Simulation summary

PBEsol gives PbCa<sub>2</sub>CuSi<sub>2</sub>O<sub>8</sub> (P-3m1, trigonal) (fixed BaCa<sub>2</sub>CuSi<sub>2</sub>O<sub>8</sub> cell) a magnetic moment of 0.07 μB/atom.